Relaxed structures from a DFT study of N2H4 adsorbed on Mo(321) precovered with 3.6 N(CH3)2 per nm²

They can include metastable forms and reference structures, such as a clean host or a free molecule. Learned potentials proposed many of the starting structures, and made any amorphous part.

A slab (C8H28Mo66N6), relaxed in rev-vdW-DF2 with the first 30 atoms held:
108
Lattice="9.9571 0 0 -1.9914 11.1768 0 0 0 25" pbc="T T F"
Mo 0 0 6
Mo 7.966 1.863 6
Mo 5.974 3.726 6
Mo 3.983 5.588 6
Mo 1.991 7.451 6
Mo 0 9.314 6
Mo 2.987 0.532 6.841
Mo 0.996 2.395 6.841
Mo 8.961 4.258 6.841
Mo 6.97 6.121 6.841
Mo 4.978 7.983 6.841
Mo 2.987 9.846 6.841
Mo 5.974 1.065 7.683
Mo 3.983 2.927 7.683
Mo 1.991 4.79 7.683
Mo 0 6.653 7.683
Mo 7.966 8.516 7.683
Mo 5.974 10.379 7.683
Mo 8.961 1.597 8.525
Mo 6.97 3.46 8.525
Mo 4.978 5.322 8.525
Mo 2.987 7.185 8.525
Mo 0.996 9.048 8.525
Mo -0.996 10.911 8.525
Mo 3.983 0.266 9.366
Mo 1.991 2.129 9.366
Mo 0 3.992 9.366
Mo 7.966 5.854 9.366
Mo 5.974 7.717 9.366
Mo 3.983 9.58 9.366
Mo 6.984 0.81 10.212
Mo 4.991 2.669 10.228
Mo 3.009 4.536 10.209
Mo 1.007 6.403 10.22
Mo -0.982 8.253 10.228
Mo 6.994 10.122 10.204
Mo 2.022 8.765 11.05
Mo 0.033 1.307 11.05
Mo 7.996 3.177 11.056
Mo 6.006 5.054 11.085
Mo 4.016 6.903 11.075
Mo 0.052 10.62 11.068
Mo 0.995 3.735 11.815
Mo 4.988 9.309 11.826
Mo 4.999 0.011 11.913
Mo 2.987 1.886 11.878
Mo -0.991 5.61 11.912
Mo 6.984 7.478 11.89
Mo 7.968 0.485 12.747
Mo 1.97 6.061 12.727
Mo 5.956 2.37 12.789
Mo 3.966 4.191 12.793
Mo -0.016 7.949 12.809
Mo 7.975 9.806 12.771
Mo 1.01 1.113 13.431
Mo 8.957 2.981 13.433
Mo 6.95 4.849 13.461
Mo 5.006 6.682 13.527
Mo 3.006 8.588 13.509
Mo 1.006 10.461 13.473
Mo 1.998 3.426 14.307
Mo 0.007 5.237 14.273
Mo 6.062 9.074 14.305
Mo 4.037 10.867 14.272
Mo 3.967 1.553 14.473
Mo 8.013 7.202 14.457
H 3.206 5.792 15.231
N 3.871 6.541 15.541
N 3.07 7.748 15.649
H -1.38 10.107 15.802
H 6.805 2.242 15.889
N 5.346 0.711 16.011
N -0.864 6.083 16.043
N 7.198 8.516 16.047
N 2.862 2.582 16.084
H 2.188 7.557 16.142
H 3.622 8.444 16.166
H 1.336 1.125 16.308
H 7.75 4.458 16.28
H 0.313 7.808 16.329
H 4.441 3.957 16.373
H 4.27 6.281 16.455
C 6.38 1.556 16.635
C 7.944 9.669 16.587
H 1.929 10.443 16.63
H 6.104 6.889 16.828
C 1.887 1.856 16.916
C 3.613 3.506 16.941
C 8.445 5.062 16.883
C -0.029 6.929 16.898
H 7.202 0.928 17.035
H 7.252 10.454 16.956
C 2.758 11.037 17.047
C 6.485 7.867 17.15
H 2.955 4.309 17.337
H -0.759 4.378 17.324
H 0.847 6.361 17.285
H 1.154 2.557 17.363
H -1.374 9.361 17.438
H 5.966 2.141 17.478
H 5.643 8.492 17.52
H 3.519 10.347 17.475
H 2.39 1.321 17.745
H 7.885 5.525 17.719
H 4.035 2.974 17.815
H -0.59 7.291 17.781
H 4.361 0.466 17.888
H 7.158 7.701 18.013

A slab (C8H28Mo66N6), relaxed in rev-vdW-DF2 with the first 30 atoms held:
108
Lattice="9.9571 0 0 -1.9914 11.1768 0 0 0 25" pbc="T T F"
Mo 0 0 6
Mo 7.966 1.863 6
Mo 5.974 3.726 6
Mo 3.983 5.588 6
Mo 1.991 7.451 6
Mo 0 9.314 6
Mo 2.987 0.532 6.841
Mo 0.996 2.395 6.841
Mo 8.961 4.258 6.841
Mo 6.97 6.121 6.841
Mo 4.978 7.983 6.841
Mo 2.987 9.846 6.841
Mo 5.974 1.065 7.683
Mo 3.983 2.927 7.683
Mo 1.991 4.79 7.683
Mo 0 6.653 7.683
Mo 7.966 8.516 7.683
Mo 5.974 10.379 7.683
Mo 8.961 1.597 8.525
Mo 6.97 3.46 8.525
Mo 4.978 5.322 8.525
Mo 2.987 7.185 8.525
Mo 0.996 9.048 8.525
Mo -0.996 10.911 8.525
Mo 3.983 0.266 9.366
Mo 1.991 2.129 9.366
Mo 0 3.992 9.366
Mo 7.966 5.854 9.366
Mo 5.974 7.717 9.366
Mo 3.983 9.58 9.366
Mo 6.982 0.815 10.217
Mo 4.997 2.666 10.224
Mo 3.011 4.532 10.207
Mo 1.009 6.4 10.212
Mo -0.985 8.251 10.228
Mo 6.995 10.123 10.21
Mo 0.028 1.323 11.07
Mo 8.002 3.176 11.071
Mo 6.026 5.03 11.074
Mo 4.019 6.89 11.052
Mo 2.02 8.759 11.051
Mo 0.039 10.626 11.067
Mo 0.996 3.745 11.826
Mo 4.979 9.321 11.812
Mo 4.983 0.021 11.906
Mo 2.994 1.897 11.893
Mo -0.983 5.591 11.925
Mo 6.967 7.475 11.884
Mo 7.947 0.47 12.723
Mo 5.955 2.36 12.808
Mo 3.987 4.213 12.779
Mo 1.987 6.066 12.753
Mo -0.025 7.958 12.783
Mo 7.954 9.799 12.79
Mo 1.063 1.125 13.429
Mo 4.999 6.705 13.438
Mo 2.986 8.56 13.422
Mo 0.975 10.432 13.447
Mo 6.984 4.86 13.487
Mo 8.982 2.982 13.57
Mo 2.05 3.466 14.32
Mo 0.038 5.265 14.294
Mo 5.979 9.029 14.296
Mo 3.959 10.813 14.264
Mo 3.996 1.593 14.461
Mo 7.966 7.176 14.469
H 7.925 1.302 15.469
H 9.535 1.028 15.57
N 8.833 1.792 15.57
H 0.97 7.855 15.687
H 4.629 4.401 15.859
N 5.029 0.429 16.031
N -0.567 6.424 15.988
N 3.164 2.877 16.052
N 6.895 8.271 16.069
H -1.601 9.798 16.222
H 1.609 10.037 16.165
H 6.292 2.09 16.447
H 5.477 6.729 16.415
C 0.489 7.31 16.511
C 3.953 3.989 16.622
H -0.42 3.295 16.65
H 1.831 1.387 16.754
N 8.841 2.553 16.795
H 7.947 5.093 16.816
C 7.588 9.311 16.844
C 2.321 10.578 16.807
C 5.861 1.213 16.949
C 5.934 7.578 16.946
H 3.288 4.802 16.975
H 1.264 6.713 17.034
C 2.397 2.25 17.135
C 8.764 5.755 17.134
H 0.076 8.037 17.236
H 3.03 9.837 17.23
H 6.873 10.083 17.2
H 5.124 8.264 17.264
H 6.688 0.596 17.359
H 4.551 3.643 17.486
H 9.175 1.956 17.563
H 1.692 2.974 17.591
H -0.444 5.149 17.685
H 8.071 8.877 17.741
H 1.765 11.03 17.65
H 5.27 1.572 17.814
H 3.068 1.902 17.944
H 8.374 6.498 17.853
H 6.428 7.198 17.86

A slab (C8H28Mo66N6), relaxed in rev-vdW-DF2 with the first 30 atoms held:
108
Lattice="9.9571 0 0 -1.9914 11.1768 0 0 0 25" pbc="T T F"
Mo 0 0 6
Mo 7.966 1.863 6
Mo 5.974 3.726 6
Mo 3.983 5.588 6
Mo 1.991 7.451 6
Mo 0 9.314 6
Mo 2.987 0.532 6.841
Mo 0.996 2.395 6.841
Mo 8.961 4.258 6.841
Mo 6.97 6.121 6.841
Mo 4.978 7.983 6.841
Mo 2.987 9.846 6.841
Mo 5.974 1.065 7.683
Mo 3.983 2.927 7.683
Mo 1.991 4.79 7.683
Mo 0 6.653 7.683
Mo 7.966 8.516 7.683
Mo 5.974 10.379 7.683
Mo 8.961 1.597 8.525
Mo 6.97 3.46 8.525
Mo 4.978 5.322 8.525
Mo 2.987 7.185 8.525
Mo 0.996 9.048 8.525
Mo -0.996 10.911 8.525
Mo 3.983 0.266 9.366
Mo 1.991 2.129 9.366
Mo 0 3.992 9.366
Mo 7.966 5.854 9.366
Mo 5.974 7.717 9.366
Mo 3.983 9.58 9.366
Mo 6.988 0.8 10.221
Mo 4.997 2.666 10.208
Mo 3.001 4.54 10.218
Mo 1.012 6.396 10.221
Mo -0.976 8.257 10.208
Mo 6.984 10.125 10.218
Mo 5.996 5.034 11.05
Mo 0.043 1.307 11.058
Mo 8.009 3.171 11.056
Mo 4.006 6.916 11.076
Mo 2.029 8.778 11.09
Mo 0.038 10.618 11.054
Mo 2.998 1.867 11.816
Mo 6.966 7.463 11.821
Mo 4.994 0.009 11.902
Mo 1.01 3.746 11.913
Mo 8.954 5.605 11.874
Mo 5.004 9.337 11.924
Mo -0.02 7.891 12.737
Mo 7.96 0.508 12.807
Mo 5.972 2.347 12.756
Mo 3.964 4.207 12.766
Mo 1.972 6.084 12.791
Mo 7.974 9.787 12.765
Mo 8.954 2.994 13.45
Mo 6.964 4.836 13.419
Mo 1.019 1.112 13.453
Mo 4.96 6.715 13.452
Mo 2.992 8.54 13.542
Mo 1.021 10.508 13.521
Mo 4.051 1.589 14.33
Mo 1.999 3.375 14.273
Mo 7.967 7.139 14.306
Mo 6.039 8.98 14.286
Mo -0.077 5.252 14.477
Mo 4.092 10.954 14.467
H 0.014 8.714 15.143
N 0.781 9.364 15.454
N 1.994 8.567 15.618
H 6.758 2.554 15.707
H 7.045 4.665 15.899
H 1.753 7.609 15.918
H 8.641 0.527 15.984
N 5.249 1.11 16.048
N 1.273 4.372 16.016
H 2.856 5.776 15.954
N 5.392 9.994 16.038
N 8.596 6.109 16.104
H 2.563 9.011 16.348
H 0.483 9.804 16.338
C 6.064 2.252 16.504
H -0.182 2.921 16.55
H 4.407 8.191 16.575
C 2.289 5.189 16.695
C 7.542 5.26 16.682
C 6.324 10.928 16.692
H 5.422 3.119 16.76
H 0.044 7.494 16.904
C 0.624 3.507 17.015
H 7.225 10.387 17.047
H 1.899 10.933 16.967
C 4.919 9.041 17.052
C 4.531 0.607 17.223
H 3.013 4.542 17.23
H 6.765 5.877 17.175
C -0.819 6.897 17.216
H 6.644 1.983 17.408
H 7.953 4.555 17.432
H 1.357 2.799 17.451
H 1.831 5.859 17.453
H 7.842 0.23 17.571
H 8.375 7.589 17.628
H 5.775 8.623 17.617
H 3.878 1.391 17.657
H 0.201 4.106 17.844
H 4.25 9.522 17.797
H 5.238 0.291 18.016
H -0.489 6.24 18.044
